First-principles data

r2SCAN+rVV10//rev-vdW-DF2 run on elementary step CH3C(CH2)N* + * → CH2C(CH2)N* + H* on NiSi2(111) with Si termination (remark: the same calculation in rev-vdW-DF2 missed its lab check) finished: activation barrier from the adsorbed reactant = 1.05 eV
RPBE//rev-vdW-DF2 run on elementary step SiHCl* + * → SiH* + Cl* on CoSi2(111) with Si termination (remark: the barrier may be too low, as DFT didn't follow the whole path) finished: activation barrier from the adsorbed reactant = 0.89 eV
rev-vdW-DF2 run on SiClN(CH3)2* dissociation into SiN(CH3)2* and Cl* on the Si-terminated C49-TiSi2(021) surface (a < c < b) (remark: this method missed its lab check) finished: activation barrier from the adsorbed reactant = 0.56 eV
r2SCAN+rVV10//rev-vdW-DF2 run on dissociation of adsorbed WO(N(CH3)2) into adsorbed WO and adsorbed N(CH3)2 on W(110) (remark: the same calculation in rev-vdW-DF2 missed its lab check) finished: activation barrier from the adsorbed reactant = 1.25 eV
rev-vdW-DF2 run on SiFI2(a) → SiI2(a) + F(a) on the Si-terminated (112) face of the tetragonal polymorph of MoSi2 (remark: this method missed its lab check; only an estimate, as no saddle converged) finished: activation barrier from the adsorbed reactant = 0.48 eV
rev-vdW-DF2 run on *SiH2Cl2 → *SiHCl2 + *H over Rh(211) (remark: this method missed its lab check; it probably has a faster way to split; the saddle is mainly another motion than the bond's breaking; further bonds break past the saddle) finished: activation barrier from the adsorbed reactant = 0.09 eV, energy of the transition state relative to the gas-phase reactant = -0.80 eV
RPBE//rev-vdW-DF2 run on Al(CH3)3* → Al(CH3)2* + CH3* on Al/Sc-terminated Al3Sc(111) with 10.3 Sc/nm² preadsorbed, periodic surface cell of 1.16 square nanometres (remark: the surface itself rearranges; the program warned about an electronic state; the barrier may be too high, as the path starts above the reactants' lowest state) finished: activation barrier from the adsorbed reactant = 0.81 eV
RPBE//rev-vdW-DF2 run on the reaction AlHF2* → AlHF* + F* on Mo(110) (remark: a bond is so stretched that an adsorbate may be little more than its pieces) finished: activation barrier from the adsorbed reactant = 0.65 eV
RPBE//rev-vdW-DF2 run on the reaction cyclo[CCHCH2CH(O)CHCH]* → cyclo[CCHCHCH(O)CHCH]* + H* on Ru(10-15) finished: activation barrier from the adsorbed reactant = 0.47 eV
rev-vdW-DF2 run on reaction Ir(C2H4)2(Cp)* → Ir(cyclo[CCHCHCHCH])(C2H4)2* + H* on Ir(211) precovered with 5.5 H per nm², periodic surface cell of 1.82 square nanometres (remark: this method missed its lab check on clean surfaces' barriers) finished: activation barrier from the adsorbed reactant = 0.95 eV, energy of the transition state relative to the gas-phase reactant = -1.78 eV
rev-vdW-DF2 run on the reaction Al(acac)Cl2* → Al(acac)Cl* + Cl* on Al/Rh-terminated RhAl(110), acac: acetylacetonate (remark: this method missed its lab check) finished: activation barrier from the adsorbed reactant = 0.38 eV, energy of the transition state relative to the gas-phase reactant = -1.27 eV
RPBE//rev-vdW-DF2 run on elementary step AlClF* → AlCl* + F* at the Al/Co-terminated (110) surface of CoAl finished: activation barrier from the adsorbed reactant = 0.63 eV
rev-vdW-DF2 run on CH2NC* dissociation to CH2* and CN* on the mixed Ni/Si termination of NiSi(010) (b < a < c setting) (remark: this method missed its lab check) finished: activation barrier from the adsorbed reactant = 1.12 eV
r2SCAN+rVV10//rev-vdW-DF2 run on elementary step CH3OH* + * → CH2OH* + H* on TaSi2(10-12) with Si termination (remark: the same calculation in rev-vdW-DF2 missed its lab check) finished: activation barrier from the adsorbed reactant = 1.38 eV, energy of the transition state relative to the gas-phase reactant = 0.70 eV
r2SCAN+rVV10//rev-vdW-DF2 run on decomposition of adsorbed Al(Me-amd)(CH3)2 to surface-bound Al(Me-amd)(CH3) and CH3 fragments over Al/Ir-terminated IrAl(110), Me-amd: N,N'-dimethylacetamidinate (remark: the same calculation in rev-vdW-DF2 missed its lab check; the barrier may be too low, as DFT didn't follow the whole path) finished: activation barrier from the adsorbed reactant = 0.29 eV, energy of the transition state relative to the gas-phase reactant = -1.96 eV
RPBE//rev-vdW-DF2 run on the reaction Al(EtCp)* → Al* + (EtCp)* on Al-terminated RuAl(100) (remark: DFT didn't follow the whole path) finished: activation barrier from the adsorbed reactant = 0.70 eV, energy of the transition state relative to the gas-phase reactant = 0.56 eV
RPBE//rev-vdW-DF2 run on the reaction SiCl3I* → SiCl3* + I* on Co/Si-terminated CoSi(100) (remark: the reactant is unbound in this method, so this means little) finished: activation barrier from the adsorbed reactant = 0.18 eV
RPBE//rev-vdW-DF2 run on MoNF(ad) → MoN(ad) + F(ad) on β-Mo2N(001) (Mo/N-terminated) finished: activation barrier from the adsorbed reactant = 1.42 eV
RPBE//rev-vdW-DF2 run on the reaction CHCHCHCHC* → CHCHCHC* + CH* on N/Ti-terminated TiN(100) finished: activation barrier from the adsorbed reactant = 1.33 eV
RPBE//rev-vdW-DF2 run on dissociation of adsorbed AlH2(N(CH3)3) into adsorbed AlH2 and adsorbed N(CH3)3 on Ni(111) (remark: only an estimate, as no saddle converged; a reactant or product has no intact minimum; further bonds break past the saddle) finished: activation barrier from the adsorbed reactant = 1.58 eV
RPBE//rev-vdW-DF2 run on Al(C2H5)I2* dissociation to AlI2* + C2H5* on Al3Ta(110)-Al finished: activation barrier from the adsorbed reactant = 0.75 eV, energy of the transition state relative to the gas-phase reactant = -0.37 eV
optB88-vdW//rev-vdW-DF2 run on the reaction CHNH* → CNH* + H* on Sc/Si-terminated ScSi(010) (axes c < a < b) (remark: the same calculation in rev-vdW-DF2 missed its lab check) finished: activation barrier from the adsorbed reactant = 0.87 eV
RPBE//rev-vdW-DF2 run on decomposition of the NbBr adsorbate to Nb and Br adatoms on silicon-terminated NbSi2(10-12) finished: activation barrier from the adsorbed reactant = 1.20 eV